The Mo_In–Fᵢ center in bixbyite In₂O₃ (charge 0, spin 1, on the In site with 6 O at a mean 2.19 Å, about C1 symmetry, nucleus: In with 6 O at 2.13 to 2.22 Å, 3.35 Å from the atom with the most spin) was studied in PBEsol on HSE06 geometries (remark: the sign means little, as η is near 1), where its CQ(¹¹⁵In) equals 117 MHz.